Simulation summary

(H₃O)₄RhHfF₁₂ in P1̄ was studied in r2SCAN+rVV10, where its shear modulus equals 10 GPa and its Young's modulus equals 25 GPa.